Compound; Space group; System; Method; Remark; Result
Hf2ZrSe6; Immm, #71; -; DFT-PBE; -; density of states within about 0.2 eV of the Fermi level 0.320 states/eV per atom
rock salt VC; Fm-3m, #225; -0.8% biaxial strain in the (001) plane; DFT-PBEsol; -; "density of states within about 0.2 eV of the Fermi level 0.541 states/eV per atom; mean Fermi velocity 4.811 10⁵ m/s; energy relative to the unstrained cell 3.274 meV/atom; mean in-plane stress, positive in tension -6.529 GPa"
PdPtSn8; C222, #21; -; DFT (LDA); -; density of states within about 0.2 eV of the Fermi level 0.385 states/eV per atom
MoPtNiAl3; Amm2, #38; -2.4% uniaxial strain along [100]; DFT-PBEsol; -; "density of states within about 0.2 eV of the Fermi level 0.736 states/eV per atom; energy relative to the unstrained cell 1.517 meV/atom; uniaxial stress, positive in tension -1.005 GPa"
Zr2TiPtSi4; Pm; -3% biaxial strain in the (001) plane; optB88-vdW; -; density of states within about 0.2 eV of the Fermi level 0.485 states/eV per atom
TiZrN2; P-6m2, #187; +1% biaxial strain in the (10-10) plane; DFT-PBE; -; "density of states within about 0.2 eV of the Fermi level 0.302 states/eV per atom; mean Fermi velocity 4.942 10⁵ m/s; energy relative to the unstrained cell 3.907 meV/atom; mean in-plane stress, positive in tension 5.345 GPa"
Sr2TiRuO6; P4/mmm; +3% biaxial strain in the (001) plane; DFT-r2SCAN; -; density of states within about 0.2 eV of the Fermi level 0.330 states/eV per atom
cubic perovskite SrTaO3; Pm-3m; -; WC; -; density of states within about 0.2 eV of the Fermi level 0.234 states/eV per atom
InAl3N3As; P3m1; -; DFT (LDA); doubtful: the k-mesh, or the interpolation on it, may be too coarse; density of states within about 0.2 eV of the Fermi level 0.136 states/eV per atom
Hf4SeS3Te4; -; free-standing 2D crystal; DFT-PBE; -; density of states within about 0.2 eV of the Fermi level 0.183 states/eV per atom
TiNb4C2N3; R3m, #160; -; DFT-PBE; -; density of states within about 0.2 eV of the Fermi level 0.423 states/eV per atom
Mg2In3As3; P4mm; -; DFT-PBE; doubtful; density of states within about 0.2 eV of the Fermi level 0.363 states/eV per atom
ThMnSe3; Cmcm, #63; -; DFT (LDA); not the ground state; "density of states within about 0.2 eV of the Fermi level 0.305 states/eV per atom; spin polarisation near the Fermi level 27.17 %; largest spin moment on one atom 3.971 μB"
KIrIn; F-43m, #216; -; DFT-r2SCAN; -; "density of states within about 0.2 eV of the Fermi level 0.784 states/eV per atom; mean Fermi velocity 3.215 10⁵ m/s"
CoNiAl2; Cmcm; +2% biaxial strain in the (001) plane; DFT (LDA); -; "density of states within about 0.2 eV of the Fermi level 0.739 states/eV per atom; largest spin moment on one atom 0.000 μB"
VGe2Sb; R3m, #160; +1.6% biaxial strain in the (0001) plane; DFT-PBE; -; "density of states within about 0.2 eV of the Fermi level 0.766 states/eV per atom; mean Fermi velocity 2.428 10⁵ m/s"
SrPdCdCu; F-43m, #216; -; LDA (VWN); -; "density of states within about 0.2 eV of the Fermi level 0.378 states/eV per atom; mean Fermi velocity 8.460 10⁵ m/s"
InCuSn; I4/mmm, #139; on the lattice of AgCuSn; DFT-PBE; -; density of states within about 0.2 eV of the Fermi level 0.336 states/eV per atom
Rb; Im-3m; +3% uniaxial strain along [001], other dimensions held; RPBE; -; "density of states within about 0.2 eV of the Fermi level 0.939 states/eV per atom; mean Fermi velocity 7.389 10⁵ m/s; energy relative to the unstrained cell 0.386 meV/atom; uniaxial stress, positive in tension 0.055 GPa"
SrZrNi4P4; C2/m, #12; -1.5% biaxial strain in the (100) plane, other dimensions held; DFT-r2SCAN; -; density of states within about 0.2 eV of the Fermi level 0.296 states/eV per atom
B2 ZrRu; Pm-3m; -; DFT-PBEsol; -; "density of states within about 0.2 eV of the Fermi level 0.307 states/eV per atom; mean Fermi velocity 6.942 10⁵ m/s; shear modulus (Hill average) 85.32 GPa; Young's modulus (Hill average) 224.1 GPa; elastic constant C11 357.6 GPa; elastic constant C12 120.7 GPa"
W4MoC5; Cm, #8; at 10 GPa; DFT-PBEsol; -; density of states within about 0.2 eV of the Fermi level 0.157 states/eV per atom
CaCuAlSb2; P3m1; -; DFT-PBEsol; -; density of states within about 0.2 eV of the Fermi level 0.111 states/eV per atom
Ni3Au3InSn; Pmm2, #25; -; SCAN; -; "density of states within about 0.2 eV of the Fermi level 0.570 states/eV per atom; spin polarisation near the Fermi level -30.86 %; largest spin moment on one atom 0.976 μB"
Zr2HfTaGe4; Pmmm, #47; -; DFT-PBE; -; density of states within about 0.2 eV of the Fermi level 0.462 states/eV per atom
NbN; P63mc, #186; at 3 GPa; BLYP; -; "density of states within about 0.2 eV of the Fermi level 0.305 states/eV per atom; mean Fermi velocity 3.205 10⁵ m/s"
Nb2Se5; I4/mmm, #139; at 4 GPa; DFT-r2SCAN; -; density of states within about 0.2 eV of the Fermi level 0.434 states/eV per atom
Ti2TaMo3; Cmmm, #65; -; DFT-PBE; -; density of states within about 0.2 eV of the Fermi level 1.084 states/eV per atom
InAlCO; P3m1, #156; -2.4% biaxial strain in the (0001) plane; LAK; doubtful: the average over energy may be far from the value at the Fermi level itself, and can even change the other way; density of states within about 0.2 eV of the Fermi level 0.089 states/eV per atom
NbVSe4; Cmmm, #65; -; DFT-PBE; not the ground state; "density of states within about 0.2 eV of the Fermi level 0.779 states/eV per atom; spin polarisation near the Fermi level 47.64 %; largest spin moment on one atom 1.362 μB"
Ba2IrO4; I4/mmm, #139; -; WC; -; density of states within about 0.2 eV of the Fermi level 0.475 states/eV per atom
Sn2GeSi; Pmm2, #25; -1% biaxial strain in the (001) plane; DFT (LDA); doubtful; density of states within about 0.2 eV of the Fermi level 0.067 states/eV per atom